Computed values

Hf1 S6 Sn1 Ti1 (Cm, #8) by rev-vdW-DF2 => energy of formation -1.2 eV/atom
Ca1 Cu1 Mg1 (P4/nmm, #129) by PBEsol+D3(BJ) (remark: doubtful: it includes the strain energy of another functional's geometry) => energy of formation 0.0 eV/atom